At the HSE12 level, the (110) facet of tetragonal V3Mo2Rh (space group P4/mmm) (thickness t = 8.6 Å) shows a theoretical energy gap of 0.00 eV.

At the M08-SO level, monoclinic Pb4Cd3TeS2Se4 (space group Cm) (remark: doubtful: the cells may differ in a second way, such as a distortion that only some of them made, so their differences needn't come from the stated change) shows a theoretical energy gap of 3.07 eV.